Q: What does r²SCAN give for orthorhombic NbZr3HfC3N2 (Imm2, no. 44)?
A: The density ρ is 8.276 g/cc, the mean NN distance is 2.265 Å, the a-axis length is 3.272 Å, the cell parameter along the b axis is 4.581 Å, the cell length c is 16.31 Å and the average bond length from Hf to its 6 closest atoms is 2.271 Å.

Q: What does PBEsol give for rhombohedral MoTiSrBa2O8 (R3m, no. 160)?
A: The density ρ is 5.020 g/cc, the mean NN distance is 1.949 Å, the a-axis length is 5.862 Å, the cell length c is 21.14 Å and the average bond length from Sr to its 4 closest atoms is 2.579 Å.